DFT results

Within r²SCAN, amorphous Al49Si29Mg17Ti5 oxide (remark: a learned potential made the glass) is found to have a computed bandgap with tail states of 3.434 eV.

Within HSE06, amorphous Si54Mg30Al16 oxide (remark: a learned potential made the glass) is found to have a computed bandgap with tail states of 5.468 eV.

Within HSE06, SiMgON glass (34.8 at.% Si, 3.4 at.% Mg, 39.6 at.% O and 22.3 at.% N) (remark: a learned potential made the glass) is found to have a computed bandgap with tail states of 4.381 eV.

Within r²SCAN, silicon yttrium oxide glass (Y/(Si+Y) = 0.44) (remark: a learned potential made the glass) is found to have a computed bandgap with tail states of 4.626 eV.